r2SCAN+rVV10 run on vanadium(III) nitride in I41md, Ni incorporated on the vanadium sublattice (Ni_V), substitution level 1/18 finished: total magnetic moment per cell = 0.952 Bohr magnetons, largest atomic spin magnetic moment = 0.172 Bohr magnetons
HSE06 run on KZnSb in P-6m2, Al substituting for Zn, 1 in 8 (remark: doubtful) finished: total magnetic moment per cell = 0.250 Bohr magnetons, largest atomic spin magnetic moment = 0.015 Bohr magnetons
mBEEF run on tetragonal lanthanum orthovanadate in I41/amd, K incorporated on the vanadium sublattice (K_V), substitution level 1/6 finished: total magnetic moment per cell = 4 Bohr magnetons, largest atomic spin magnetic moment = 0.733 Bohr magnetons
r2SCAN+D3(BJ) run on pyrochlore calcium pyroniobate, Ba incorporated on the Nb sublattice (Ba_Nb), substitution level 1/8 finished: total magnetic moment per cell = 3 Bohr magnetons, largest atomic spin magnetic moment = 0.528 Bohr magnetons
r2SCAN+D3(BJ) run on HfZrS2Se2 in P3m1, Sb incorporated on the Se sublattice (Sb_Se) (site 4 of 4), substitution level 1/16 (remark: doubtful: the moment doesn't fit the electron count, so bands are partly filled on this k-mesh) finished: total magnetic moment per cell = 0.556 Bohr magnetons, largest atomic spin magnetic moment = 0.198 Bohr magnetons
HISS run on Hf2ZrVS8 in P2/m, Cl incorporated on the S sublattice (Cl_S) (next to 2 Hf and 1 V), substitution level 1/16 finished: total magnetic moment per cell = 3 Bohr magnetons, largest atomic spin magnetic moment = 1.842 Bohr magnetons
PBEsol run on BaSrTl2I6 in R3, neutral Sr on the Tl site (Sr_Tl) (site 2 of 2), 30-site supercell finished: total magnetic moment per cell = 1 Bohr magnetons, largest atomic spin magnetic moment = 0.268 Bohr magnetons
BLYP run on BaSr2AlO4F in I4/mcm, Y incorporated on the Sr sublattice (Y_Sr), substitution level 1/8 finished: total magnetic moment per cell = 1 Bohr magnetons, largest atomic spin magnetic moment = 0.495 Bohr magnetons
r²SCAN run on Ba3PtO4 in I4/mmm, Fe incorporated on the Pt sublattice (Fe_Pt), substitution level 1/4 finished: total magnetic moment per cell = 2 Bohr magnetons, largest atomic spin magnetic moment = 2.120 Bohr magnetons
r2SCAN+D3(BJ) run on Hf2Zr2S3Se5 in P1, As incorporated on the Se sublattice (As_Se) (site 4 of 5), substitution level 1/10 (remark: doubtful) finished: total magnetic moment per cell = 0.330 Bohr magnetons, largest atomic spin magnetic moment = 0.082 Bohr magnetons
r²SCAN run on tetragonal strontium hafnium oxide in I4/mcm, Ru incorporated on the Sr sublattice (Ru_Sr), substitution level 1/6 finished: total magnetic moment per cell = 4.001 Bohr magnetons, largest atomic spin magnetic moment = 3.337 Bohr magnetons
r²SCAN run on B-diniobium pentoxide in C2/c, Y incorporated on the Nb sublattice (Y_Nb), 8.33% Y doping finished: total magnetic moment per cell = 2 Bohr magnetons, largest atomic spin magnetic moment = 0.745 Bohr magnetons
PBEsol run on BaB2PbO6 in R-3, F substituting for O, 1 in 24 finished: total magnetic moment per cell = 1 Bohr magnetons, largest atomic spin magnetic moment = 0.151 Bohr magnetons
r2SCAN+rVV10 run on Rb2AgCoCl6 in Fm-3m, Au incorporated on the Co sublattice (Au_Co), substitution level 1/4 (remark: doubtful: the moment doesn't fit the electron count, so bands are partly filled on this k-mesh) finished: total magnetic moment per cell = 6.75 Bohr magnetons, largest atomic spin magnetic moment = 2.277 Bohr magnetons
r2SCAN+rVV10 run on KNa2PO3S in Cm, neutral K vacancy (V_K), 32-site supercell finished: total magnetic moment per cell = 1 Bohr magnetons, largest atomic spin magnetic moment = 0.141 Bohr magnetons
PBEsol run on Ag3NO3Se in R3c, Ge incorporated on the Se sublattice (Ge_Se), substitution level 1/4 (remark: doubtful) finished: total magnetic moment per cell = 0.194 Bohr magnetons, largest atomic spin magnetic moment = 0.047 Bohr magnetons